With r²SCAN, we obtain for LuSn2 (No. 63) (remark: metallic, and in good metals electrons carry most of the heat) a B/G ratio of 1.66, a v_l of 3.62 km s⁻¹, a S-wave velocity V_S of 2.09 km s⁻¹, a Debye-averaged speed of sound of 2.32 km s⁻¹, a Debye temperature T_D of 236 K and a κ_min of 0.51 W/mK.
With r2SCAN+rVV10, we obtain for CuIn5Te8 (No. 5) a B/G ratio of 1.87, a v_l of 3.00 km s⁻¹, a S-wave velocity V_S of 1.68 km s⁻¹, a Debye-averaged speed of sound of 1.87 km s⁻¹, a Debye temperature T_D of 172 K and a κ_min of 0.34 W/mK.
Calculations on NdRuSi3 (No. 107) with r²SCAN (remark: metallic, and in good metals electrons carry most of the heat) yield a B/G ratio of 1.92, a v_l of 5.86 km s⁻¹, a S-wave velocity V_S of 3.25 km s⁻¹, a Debye-averaged speed of sound of 3.62 km s⁻¹, a Debye temperature T_D of 414 K and a κ_min of 1.0 W/mK.
Calculations on TiIr4Zn3 (No. 139) with r²SCAN (remark: metallic, and in good metals electrons carry most of the heat) yield a B/G ratio of 2.25, a v_l of 5.01 km s⁻¹, a S-wave velocity V_S of 2.65 km s⁻¹, a Debye-averaged speed of sound of 2.96 km s⁻¹, a Debye temperature T_D of 367 K and a κ_min of 1.0 W/mK.
With r2SCAN+rVV10, we obtain for K3AsS3 (No. 198) a B/G ratio of 1.94, a v_l of 3.74 km s⁻¹, a S-wave velocity V_S of 2.07 km s⁻¹, a Debye-averaged speed of sound of 2.30 km s⁻¹, a Debye temperature T_D of 224 K and a κ_min of 0.47 W/mK.
With r2SCAN+U, we obtain for Mn3Cr3Nb2O16 (No. 1) a B/G ratio of 1.92, a v_l of 6.86 km s⁻¹, a S-wave velocity V_S of 3.80 km s⁻¹, a Debye-averaged speed of sound of 4.24 km s⁻¹, a Debye temperature T_D of 565 K and a κ_min of 1.6 W/mK.
Calculations on RhPd3As8 (No. 148) with r²SCAN (remark: metallic, and in good metals electrons carry most of the heat) yield a B/G ratio of 2.40, a v_l of 5.05 km s⁻¹, a S-wave velocity V_S of 2.61 km s⁻¹, a Debye-averaged speed of sound of 2.93 km s⁻¹, a Debye temperature T_D of 332 K and a κ_min of 0.83 W/mK.
Calculations on SrZnB2O5 (No. 5) with r²SCAN yield a B/G ratio of 2.21, a v_l of 5.26 km s⁻¹, a S-wave velocity V_S of 2.79 km s⁻¹, a Debye-averaged speed of sound of 3.12 km s⁻¹, a Debye temperature T_D of 408 K and a κ_min of 1.2 W/mK.